Simulation summary

ωB97M-V/SMD//B3LYP-D4 run on the intermediate in the aqueous oxidation of the Si-Ge bond of SiH(OH)2-GeH3 (a cluster model of SiGe) by ClO⁻, 3 further explicit waters, etchant at 1 mol/L, multistep oxidation; at this point: adduct finished: Si-Ge Wiberg bond order (bond to the leaving group) = 0.82, intrinsic atomic orbital charge on the central Si = 1.29 e, intrinsic atomic orbital charge on the leaving Ge = 0.09 e